Computed values

| Crystal | System | Functional | Remark | Result |
|---|---|---|---|---|
| interstitial H near the Si(001)/Si2N2O interface | 2.7 Å into the Si from interface 1, bonded to 1 N at charge +1, bonded to 1 Si at charge -1 | HISS | one site in one model; one charge is only metastable; its depth differs with its charge; the same calculation in HSE06 missed its lab check | thermodynamic charge-state transition energy (+1/0) from the top of the silicon valence band 1.49 eV |
| interstitial H near the interface of nitrided SiO2 on Si(110) | 5.1 Å into the amorphous SiO2 from interface 2, bonded to 1 O at charge +1, bonded to 1 Si at charge -1 | TASK | one site in one model; its depth differs with its charge; the same calculation in HSE06 missed its lab check | thermodynamic charge-state transition energy (+1/-1) from the top of the silicon valence band 0.33 eV |
| Si vacancy containing 3 H atoms close to the interface between HfSiO4 and the underlying Si(001) | 3.1 Å into the Si from interface 1, the upper (001) face of Si against HfSiO4 | HISS | one site in one model; the same calculation in HSE06 missed its lab check | thermodynamic charge-state transition energy (+1/0) from the top of the silicon valence band 0.36 eV; thermodynamic charge-state transition energy (0/-1) from the top of the silicon valence band 1.27 eV |